Simulation summary

crystal  system  method  remark  result
β-Si<sub>3</sub>N<sub>4</sub>(0001) termination carrying 6.0 NH<sub>2</sub> + 6.0 NH per nm²  surface N atom (bonded to H and Si, and to Si of the adsorbate; donating an H bond to N; level with the adsorbate-free surface's top heavy atom) beside the adsorbed product of the step N-SiH3* + H → N-SiH2* + H2 (earlier: SiH3(NiPr2) binds at N-H and loses NiPr2 as HNiPr2), 0.67 nm⁻² coverage  HSE06 ΔSCF on r2SCAN+rVV10 geometries  its lab check passed, but had no case like this; the product may have lower forms  E<sub>B</sub>(N 1s) (adsorbate-free surface E<sub>vac</sub> = 0, calibrated to one experimental line) 401.56 eV; N 1s chemical shift referenced to the substrate's own N 1s line 1.12 eV
α-cristobalite SiO<sub>2</sub> (101) with silanol number α<sub>OH</sub> = 4.9 nm⁻² (single silanols)  N atom (in C9H24HfN3O3; bonded to 2 C and Hf; one of 3 alike) of the adsorbed product of the step O-Hf(NEtMe)3* + O3 → O-Hf(NEtMe)2(NMeCHMe-OOOH)* (earlier: Hf(NEtMe)4 binds at O-H and loses NEtMe as HNEtMe), 0.61 nm⁻² coverage  r2SCAN ΔSCF on r2SCAN+rVV10 geometries  its lab check passed, but had no case like this; the product may have lower forms  E<sub>B</sub>(N 1s) (adsorbate-free surface E<sub>vac</sub> = 0, calibrated to one experimental line) 402.89 eV
Ru(0001), with a quarter layer of O in hcp hollows (2×2)  N atom (bonded to 2 C and Si, and to Ru of the surface) of intact adsorbed SiH3(NMe2), coverage 0.99 per nm²  r2SCAN ΔSCF on r2SCAN+rVV10 geometries  its lab check passed, but had no case like this; at best metastable, as a reacted form is lower  N 1s BE (vs. E<sub>F</sub>, one-point calibration to experiment) 399.07 eV